formula	space group	system	theory	remark	formation energy [eV]
Cd2SSe	R3m	neutral Se vacancy, 28-atom cell, from the pure elements	GGA-PBEsol	doubtful: it includes the strain energy of another functional's geometry	2.87